Simulation summary

r²SCAN predicts that rhombohedral Cr2MnTe6V (R-3, No. 148) has a shear modulus G of 23 GPa and a Young's modulus E of 58 GPa. r²SCAN predicts that cubic Fe2MnNTi3 (Fd-3m, No. 227) has a bulk modulus of 163 GPa. r²SCAN predicts that rhombohedral PbSi6 (R-3, No. 148) has an atomic volume of 22 Å³/atom. HSE predicts that orthorhombic AlHO2 (Pmn2_1, No. 31) has a theoretical smallest direct gap of 7.88 eV, a crystallographic density Dx of 3.53 g/cm^3 and a signed distance to the hull of all other phases (positive above) of 38 meV/atom. Experimentally, it has a density of 3.533 g/cm³ (δ). r²SCAN predicts that monoclinic Hf3N5Y (Cm, No. 8) has a magnetic moment per atom of 0.0 Bohr magnetons per atom. r²SCAN predicts that CoPd5Si2 (P-4) has a bulk modulus of 177 GPa. r²SCAN+rVV10 predicts that Nb3Rh2As2 (Pmc21) has a magnetic moment per atom of 0.0 Bohr magnetons per atom. r²SCAN gives cubic IrSiV6 (Pm-3, No. 200) a crystallographic density Dx of 8.31 g/cm^3, a signed distance to the hull of all other phases (positive above) of 19 meV/atom, an atomisation energy per atom of 5.49 eV/atom and a DOS at the Fermi level of 1.04 per eV per atom. r²SCAN+rVV10 predicts that Cu4CrSe5 (P3m1) has an enthalpy of formation of -0.3 eV/atom. r²SCAN predicts that Sr4CoN3 (Cmmm) has an enthalpy of formation of -0.6 eV/atom. r²SCAN gives hexagonal GaIn2NiO6 (P-6m2, No. 187) a max. atomic moment of 0.81 Bohr magnetons, a magnetic polarization J of 0.00 T and a lowest energy among non-FM spin configurations, referenced to FM of -62 meV per magnetic atom. r²SCAN+rVV10 predicts that tetragonal As4K4Mn2Ti (I-42m, No. 121) has a max. atomic moment of 4.16 Bohr magnetons, a magnetic polarization J of 0.00 T and a lowest energy among non-FM spin configurations, referenced to FM of -58.3 meV per magnetic atom. r²SCAN+rVV10 gives Sr3As4O12I2 (R-3) a shear modulus G of 27.5 GPa and a Young's modulus E of 69.4 GPa. r²SCAN+U gives monoclinic La2NiO5 (P2_1, No. 4) (remark: the magnetic order is undecided) a magnetic moment per atom of 0.0 Bohr magnetons per atom. r²SCAN+rVV10 gives orthorhombic In2O6SnZn (Ibca, No. 73) a signed distance to the hull of all other phases (positive above) of 31 meV/atom. r²SCAN gives cubic Cr2GaHf3N (Fd-3m, No. 227) a shear modulus G of 97 GPa and a Young's modulus E of 238 GPa.